Simulation summary

Q: What does r²SCAN give for Mo substituting for Ni in L12 MnNi3 (Pm-3m) (1 in 24) (remark: doubtful)?
A: The substitution energy is 1.09 eV.

Q: What does r²SCAN give for sulfur on the arsenic site (site 2 of 6) in In6GaPAs6 (Cm) (substitution level 1/18) (remark: doubtful)?
A: The substitution energy is -0.17 eV.

Task: estimate the MACE-MPA-0 (machine-learned potential) result for aluminum on the boron site in Mg2B (P-3m1) (substitution level 1/18).
Answer: substitution energy 1.79 eV

Task: estimate the r²SCAN result for lead on the bismuth site in PdSn6Bi2 (P31m) (substitution level 1/6).
Answer: substitution energy -0.18 eV

Task: estimate the GGA-PBEsol result for Ge substituting for Pb (site 2 of 2) in PbTiO3 (C2/c) (1 in 8).
Answer: substitution energy 0.13 eV

Task: estimate the HSE result for indium on the palladium site in Cu3Au-type PdCu3 (substitution level 1/8) (remark: doubtful: it includes the strain energy of another functional's geometry).
Answer: substitution energy 0.16 eV

Task: estimate the vdW-DF3-opt1 result for Br substituting for I in a sheet of La2GeI2 (1 in 14) (remark: doubtful: it includes the strain energy of another functional's geometry).
Answer: substitution energy -0.49 eV

Q: What does LDA give for gold on the cadmium site (site 1 of 4) in Cd4Zn2S5Se (P3m1) (substitution level 1/12) (remark: doubtful: it includes the strain energy of another functional's geometry)?
A: The substitution energy is 1.73 eV.

Q: What does r²SCAN give for As substituting for Si (5-fold site) in Mg5Si3 (Fmmm) (1 in 12)?
A: The substitution energy is -1.00 eV.

Q: What does PET-OMat-S (machine-learned potential) give for platinum on the cobalt site in Ru3CoAl4 (P4/mmm) (substitution level 1/4)?
A: The substitution energy is -1.19 eV.

Task: estimate the WC result for germanium on the phosphorus site in In2GaPAs2 (P1) (substitution level 1/6) (remark: doubtful: it includes the strain energy of another functional's geometry).
Answer: substitution energy 1.22 eV

Task: estimate the vdW-DF-C09 result for yttrium on the barium site (site 3 of 4) in Ba7In3O2 (P2/m) (substitution level 1/14) (remark: doubtful: it includes the strain energy of another functional's geometry).
Answer: substitution energy -0.21 eV

Task: estimate the WC result for nickel on the gold site in delta-AuSn (substitution level 1/16) (remark: doubtful: it includes the strain energy of another functional's geometry).
Answer: substitution energy 0.03 eV

Q: What does GGA-PBEsol give for Cd substituting for Cu (site 2 of 4) in Pd2AuCu9 (P4/mmm) (1 in 36)?
A: The substitution energy is -0.12 eV.

Q: What does WC give for boron on the nitrogen site (next to 3 Ta and 3 V) in Ta2NbVN4 (P-6m2) (substitution level 1/16) (remark: doubtful: it includes the strain energy of another functional's geometry)?
A: The substitution energy is 3.38 eV.

Q: What does r²SCAN+SOC give for lanthanum on the barium site in BaIrGa6 (P4/mmm) (substitution level 1/4)?
A: The substitution energy is -0.80 eV.